{"compound": "Cs3 P1 S2 Se1", "space_group": "Cm", "system": "Cm ordered phase, 33% dissimilar pairs", "method": "PBEsol+D3", "remark": "doubtful: it includes the strain energy of another functional's geometry", "energy relative to the Cm order with 67% unlike pairs [meV/atom]": -0.455}
{"compound": "LiCd2GaSe3S", "space_group": "Cm", "system": "Cm order with 50% unlike pairs", "method": "DFT-HSE06", "energy relative to the Cm order with 67% unlike pairs [meV/atom]": 26.18}
{"compound": "Al2 C3 Mg1 Nb6", "space_group": "Cm", "system": "Cm ordered phase, 33% dissimilar pairs", "method": "DFT-HSE06", "remark": "doubtful: it includes the strain energy of another functional's geometry", "energy relative to the Cm order with 67% unlike pairs [meV/atom]": 5.935}
{"compound": "Ag2 Hg1 Se1 Si1 Te3", "space_group": "P1", "method": "DFT-r2SCAN", "energy relative to the Cm order with 67% unlike pairs [meV/atom]": 59.62}
{"compound": "As3 Cd1 In2 P1 Sn1", "space_group": "Cm", "system": "Cm ordered phase, 50% dissimilar pairs", "method": "DFT-PBEsol", "energy relative to the Cm order with 67% unlike pairs [meV/atom]": 10.54}
{"compound": "H3 Nb2 Se6 Ta1", "space_group": "Cc", "method": "DFT (LDA)", "remark": "doubtful: it includes the strain energy of another functional's geometry", "energy relative to the Cm order with 67% unlike pairs [meV/atom]": 0.110}
{"compound": "MgCu2SiSSe3", "space_group": "P1", "system": "P1 order with 67% unlike pairs", "method": "HSEsol", "remark": "doubtful: it includes the strain energy of another functional's geometry", "energy relative to the Cm order with 67% unlike pairs [meV/atom]": 12.72}